Calculated properties

We ran DFT (PBEsol) on the fcc HNi(001) surface (slab thickness = 9.3 Å) and found that its surface energy σ is 1.56 J/m^2.
When the orthorhombic NiSi(001) surface (No. 62) (slab thickness = 13.8 Å) is calculated with DFT (PBEsol), the surface energy σ is 2.12 J/m^2.